Formula  Space group  Theory  Remark  Result
Sn3Ge2Si  Cm  mBEEF  doubtful: it includes the strain energy of another functional's geometry  formation energy 0.08 eV/atom
M-type gadolinium tantalate  #15  PBEsol  -  calculated largest energy gap near the Fermi level 3.447 eV; calculated energy of the lowest unoccupied state relative to the highest occupied state 3.447 eV